{"compound": "AlCoO3", "space_group": "C2/m, monoclinic", "system": "nonmagnetic calculation", "method": "r2SCAN+U", "density [g/cm³]": 4.89}
{"compound": "Hf6AlP2", "space_group": "Pnnm", "method": "r2SCAN+rVV10", "density [g/cm³]": 11.23, "energy above competing phases [meV/atom]": 37, "cohesive energy [eV/atom]": 6.50, "states at Fermi level [per eV per atom]": 0.58}
{"compound": "Li2BON", "space_group": "Pmmn", "method": "r2SCAN", "density [g/cm³]": 2.09, "energy above competing phases [meV/atom]": 170, "cohesive energy [eV/atom]": 4.97}
{"compound": "SnGeO4", "space_group": "P-421m", "method": "r2SCAN+rVV10", "density [g/cm³]": 6.68, "energy above competing phases [meV/atom]": 40, "cohesive energy [eV/atom]": 5.04}
{"compound": "As8O21", "space_group": "C2, monoclinic", "system": "nonmagnetic calculation", "method": "r2SCAN", "density [g/cm³]": 4.36, "cohesive energy [eV/atom]": 3.90}
{"compound": "Bi2O5Sn2", "space_group": "R-3m, rhombohedral", "method": "r2SCAN+rVV10", "density [g/cm³]": 8.03, "energy above competing phases [meV/atom]": 329, "cohesive energy [eV/atom]": 4.15, "states at Fermi level [per eV per atom]": 0.15}
{"compound": "InSSi", "space_group": "P-3m1, trigonal", "method": "r2SCAN+rVV10", "density [g/cm³]": 4.00, "energy above competing phases [meV/atom]": 17, "cohesive energy [eV/atom]": 3.97}
{"compound": "CGaNb3", "space_group": "Cmcm, orthorhombic", "method": "r2SCAN", "density [g/cm³]": 8.05, "energy above competing phases [meV/atom]": -26, "cohesive energy [eV/atom]": 6.53, "states at Fermi level [per eV per atom]": 0.46}
{"compound": "BiHfInSe", "space_group": "P-3m1, trigonal", "method": "r2SCAN+rVV10", "density [g/cm³]": 9.39, "energy above competing phases [meV/atom]": 292, "cohesive energy [eV/atom]": 4.06, "states at Fermi level [per eV per atom]": 0.60}
{"compound": "KSbO3-type Bi3O11Os3", "method": "r2SCAN", "density [g/cm³]": 11.15, "energy above competing phases [meV/atom]": -11, "cohesive energy [eV/atom]": 4.90, "states at Fermi level [per eV per atom]": 0.22}
{"compound": "CGeZn", "space_group": "P-3, trigonal", "method": "r2SCAN", "density [g/cm³]": 5.06, "energy above competing phases [meV/atom]": 69, "cohesive energy [eV/atom]": 4.25, "states at Fermi level [per eV per atom]": 0.16}
{"compound": "2H β-gallium(II) selenide", "method": "r2SCAN+rVV10", "density [g/cm³]": 5.02, "cohesive energy [eV/atom]": 3.54, "expt.": "density = 5.03 g/cm³ (hexagonal)"}
{"compound": "NiTe2 (nickel ditelluride)", "space_group": "Fd-3m, cubic", "method": "r2SCAN+rVV10", "density [g/cm³]": 7.18, "energy above competing phases [meV/atom]": 25, "cohesive energy [eV/atom]": 3.53, "states at Fermi level [per eV per atom]": 0.49, "expt.": "NiTe2 (CdI2 type, P-3m1): density = 7.65 g/cm³ (powder, pycnometric density, pycnometry)"}
{"compound": "BeLiO4Sb", "space_group": "Pnma, orthorhombic", "method": "r2SCAN+rVV10", "density [g/cm³]": 5.11, "energy above competing phases [meV/atom]": 20, "cohesive energy [eV/atom]": 5.02}
{"compound": "BaSbTe4Zn", "space_group": "Pm, monoclinic", "method": "r2SCAN", "density [g/cm³]": 5.79, "energy above competing phases [meV/atom]": 52, "cohesive energy [eV/atom]": 2.94, "states at Fermi level [per eV per atom]": 0.16}
{"compound": "PmP2O6Br", "space_group": "Pbcm", "method": "r2SCAN+rVV10", "density [g/cm³]": 4.32, "energy above competing phases [meV/atom]": 57}
{"compound": "B3BiSc4", "space_group": "P-6m2, hexagonal", "method": "r2SCAN", "density [g/cm³]": 5.25, "energy above competing phases [meV/atom]": 74, "cohesive energy [eV/atom]": 5.30, "states at Fermi level [per eV per atom]": 0.41}
{"compound": "W2N3 (ditungsten trinitride)", "space_group": "P6_322, hexagonal", "method": "r2SCAN", "density [g/cm³]": 12.62, "cohesive energy [eV/atom]": 6.62, "states at Fermi level [per eV per atom]": 0.027}
{"compound": "AsNiPd", "space_group": "P4/nmm, tetragonal", "method": "r2SCAN", "density [g/cm³]": 9.44, "energy above competing phases [meV/atom]": 26, "cohesive energy [eV/atom]": 4.18, "states at Fermi level [per eV per atom]": 0.77, "expt.": "AsNiPd (majakite): density = 10.42 g/cm³ (X-ray density)"}
{"compound": "CCaTaW", "space_group": "Amm2, orthorhombic", "method": "r2SCAN", "density [g/cm³]": 8.65, "energy above competing phases [meV/atom]": 35, "cohesive energy [eV/atom]": 6.72, "states at Fermi level [per eV per atom]": 0.61}
{"compound": "CoHf2P4Sr", "space_group": "Cmmm, orthorhombic", "method": "r2SCAN", "density [g/cm³]": 7.14, "energy above competing phases [meV/atom]": 262, "cohesive energy [eV/atom]": 5.03, "states at Fermi level [per eV per atom]": 0.40}
{"compound": "Ba2F7In", "space_group": "P2_1/c, monoclinic", "method": "r2SCAN", "density [g/cm³]": 5.40, "energy above competing phases [meV/atom]": 4, "cohesive energy [eV/atom]": 4.95}
{"compound": "As6Mo2SnSr", "space_group": "P-1, triclinic", "method": "r2SCAN", "density [g/cm³]": 6.56, "energy above competing phases [meV/atom]": 109, "cohesive energy [eV/atom]": 3.71, "states at Fermi level [per eV per atom]": 0.35}
{"compound": "GeS6SiSn", "space_group": "P6_322, hexagonal", "method": "r2SCAN+rVV10", "density [g/cm³]": 3.38, "energy above competing phases [meV/atom]": 118, "cohesive energy [eV/atom]": 3.86}